Computed values

- Li3GaAl2O6 (space group C2/m), point defect Pb_Al, 1-in-6 replacement: LDA (remark: doubtful: the moment doesn't fit the electron count, so bands are partly filled on this k-mesh) total magnetic moment per cell 0.804 μB, maximum local spin moment 0.199 μB
- sellaite (MgF2), point defect O_F, doped with 25% oxygen and biaxially strained by -2.4% in the (001) plane: LDA total magnetic moment per cell 1 μB, maximum local spin moment 0.755 μB
- ordered Mg0.5Zn0.5O (space group Pmma), point defect Mn_Zn, 1-in-8 replacement: PBE+D3(BJ) total magnetic moment per cell 4.969 μB, maximum local spin moment 4.328 μB
- TlAlPAs (space group R3m), Cd substituting for Tl (next to 1 As and 3 P), 1 in 8: LDA (remark: doubtful) total magnetic moment per cell 0.000 μB, maximum local spin moment 0.000 μB
- pyrochlore La2Sn2O7, neutral point defect V_O (next to 4 La), 44-atom host supercell: r2SCAN total magnetic moment per cell 0.003 μB, maximum local spin moment 0.000 μB
- CdZn3O4 (space group P3m1), neutral Zn vacancy (site 3 of 3), 32-atom cell: PBE (remark: doubtful: the moment doesn't fit the electron count, so bands are partly filled on this k-mesh) total magnetic moment per cell 1.76 μB, maximum local spin moment 0.277 μB
- SnPbSi6 (space group R3m), neutral point defect V_Pb, 32-atom host supercell: LDA total magnetic moment per cell 0.000 μB, maximum local spin moment 0.000 μB
- cubic perovskite CsCdBr3, point defect Au_Cd, 25% Au-doped: PBEsol (remark: doubtful: the moment doesn't fit the electron count, so bands are partly filled on this k-mesh) total magnetic moment per cell 0.777 μB, maximum local spin moment 0.242 μB